DFT results

densified amorphous SiO2, reaction Si-O + H2O → Si-OH + H-O of one molecule with one Si-O bond, at one 1.62 Å bond picked as typical, with the attacked Si bonded to 4 O, and the leaving O to 2 Si at an angle of 137° to the bond; r2SCAN+rVV10 (remark: the glass is a bond-switching model; rough, as the saddle's unstable mode wasn't resolved; the attacked bond doesn't fully break); zero-point energy correction to the transition-state energy relative to the free gas and the empty glass: 0.10 eV
glassy SiO_x at x = 1.75 (Si40O70 structural model), reaction Si-Si + HF → Si-F + H-Si of one molecule with one Si-Si bond, at one representative 2.38 Å bond, attacked Si coordinated to 3 O and 1 Si, leaving Si coordinated to 3 O and 1 Si at 109°, 110° and 117° to that bond; r2SCAN+rVV10 (remark: the glass is a bond-switching model; other bonds change too); zero-point energy correction to the transition-state energy relative to the free gas and the empty glass: -0.04 eV
amorphous SiBCN with 8 at.% H (Si28B24N54C8H10 model), reaction Si-C + NH3 → Si-NH2 + H-C of one molecule with one Si-C bond, a single typical 1.88 Å bond between the attacked Si (bound to 3 N, 1 C) and the leaving C (bound to 1 B, 3 Si, angles to the bond 77°, 99°, 115°); r2SCAN+rVV10 (remark: the glass is a bond-switching model; other bonds change too; this glass's gap and easiest reactions may be those of defects; the highest of 2 saddles; the H passes by way of another atom; a higher saddle may lie on the way; the search may have missed a lower form; counted from a lower form of the glass); zero-point energy correction to the transition-state energy relative to the free gas and the empty glass: 0.01 eV
low-k organosilicate glass (SiCOH) with a 1:1 CH3:Si ratio (Si22C22O33H66 supercell), reaction Si-CH3 + H2 → Si-H + CH4 of one molecule with one Si-CH3 bond, attack at the Si of one SiO2C2 unit, 1.85 Å bond picked for low saddle-point energy, leaving C attached to 3 H and 1 Si at 111°, 111° and 113° to this bond; r2SCAN+rVV10 (remark: the glass is a bond-switching model; other bonds change too); zero-point energy correction to the transition-state energy relative to the free gas and the empty glass: 0.13 eV
Si44N62H26 model of a-SiN:H with 20% hydrogen content, reaction Si-H + H2 → Si-H + H2 of one molecule with one Si-H bond, one 1.49 Å bond chosen for a low-energy saddle point, first coordination shell 1 H + 3 N around the attacked Si and 1 Si around the leaving H; r2SCAN+rVV10 (remark: the glass is a bond-switching model; other bonds change too); zero-point energy correction to the transition-state energy relative to the free gas and the empty glass: 0.11 eV
a-Ta2O5 slab with 4.7 surface OH per nm², reaction O-H* + MoO2(acac)2 → O-MoO2(acac)* + Hacac (MoO2(acac)2 = bis(acetylacetonato)dioxomolybdenum), lateral cell area: 1.27 nm²; r2SCAN+rVV10 (remark: one patch of a glass that a learned potential made; the slab has a lower form); ZPE(TS) − ZPE(separated reactants): -0.01 eV
amorphous Na2Si2O5, reaction Na-O + H2O → Na-OH + H-O of one molecule with one Na-O bond, at one 2.2 Å bond picked for a low transition state and for a low product, with the attacked Na bonded to 3 O, and the leaving O to 1 Si and 2 Na at angles of 87° and 145° to the bond; r2SCAN+rVV10 (remark: a learned potential made the glass; other bonds change too; rough, as the saddle's unstable mode wasn't resolved; the product is barely a minimum); zero-point energy correction to the transition-state energy relative to the free gas and the empty glass: 0.07 eV
Si2N2O in non-crystalline form, reaction Si-N + HF → Si-F + H-N of one molecule with one Si-N bond, for a single 1.73 Å bond selected for its low transition-state energy, attacked Si coordinated by 3 O and 1 N, leaving N by 3 Si at 116° and 123° to that bond; r2SCAN+rVV10 (remark: a learned potential made the glass; other bonds change too; the highest of 2 saddles; the attacked bond doesn't fully break); zero-point energy correction to the transition-state energy relative to the free gas and the empty glass: -0.02 eV
B- and P-doped silica glass with B:P:Si = 3:2:14 (simulated as Si28B6P4O75), reaction B-O + HCl → B-Cl + H-O of one molecule with one B-O bond, single site picked for low TS energy, d(B–O) = 1.37 Å, attacked B coordination 3 O, leaving O coordination 1 B + 1 Si, ∠B–O–Si = 118°; r2SCAN+rVV10 (remark: the glass is a bond-switching model; the attacked bond doesn't fully break); zero-point energy correction to the transition-state energy relative to the free gas and the empty glass: 0.03 eV; zero-point energy correction to the reaction energy (relative to the free gas and the empty glass): 0.13 eV
TiO2 in non-crystalline form, reaction Ti-O + NH3 → Ti-NH2 + H-O of one molecule with one Ti-O bond, one typical bond, r = 2.02 Å, θ(Ti–O–Ti) = 109°/129° to it, nearest neighbors of attacked Ti: 6 O, of leaving O: 3 Ti; r2SCAN+rVV10 (remark: a learned potential made the glass; other bonds change too; rough, as the saddle's unstable mode wasn't resolved; the attacked bond doesn't fully break); zero-point energy correction to the transition-state energy relative to the free gas and the empty glass: 0.04 eV
glassy SiO_x at x = 1.5 (Si44O66 structural model), reaction Si-Si + HF → Si-F + H-Si of one molecule with one Si-Si bond, local geometry of one site picked for a low-lying saddle point: 2.33 Å bond from the attacked Si (bound to 2 O, 2 Si) to the leaving Si (bound to 2 O, 2 Si, angles to the bond 101°, 111° and 122°); r2SCAN+rVV10 (remark: the glass is a bond-switching model; the highest of 2 saddles); zero-point energy correction to the transition-state energy relative to the free gas and the empty glass: -0.07 eV
Si3N4 in non-crystalline form, reaction Si-N + HF → Si-F + H-N of one molecule with one Si-N bond, attack on the Si of an SiN4 unit at one 1.78 Å bond chosen for a low saddle point, leaving N shared by 3 Si at 116° and 125° to that bond; r2SCAN+rVV10 (remark: a learned potential made the glass; the attacked bond doesn't fully break); zero-point energy correction to the transition-state energy relative to the free gas and the empty glass: -0.02 eV; zero-point energy correction to the reaction energy (relative to the free gas and the empty glass): 0.15 eV